Simulation summary

gaseous BCl2(NC4H8), name: dichloro(pyrrolidino)borane by ωB97M-V//ωB97X-D3(BJ) (remark: the ion is at best metastable) → weight of B-centered 2p orbitals in the relaxed anion's excess-electron orbital 39 %, weight of B-centered 2s orbitals in the relaxed anion's excess-electron orbital 15 %, weight of Cl-centered 3p orbitals in the relaxed anion's excess-electron orbital 13 %, weight of N-centered 2p orbitals in the relaxed anion's excess-electron orbital 9 %, weight of H-centered 1s orbitals in the relaxed anion's excess-electron orbital 5 %, fraction of the relaxed anion's excess-electron orbital outside the occupied free-atom shells 17 %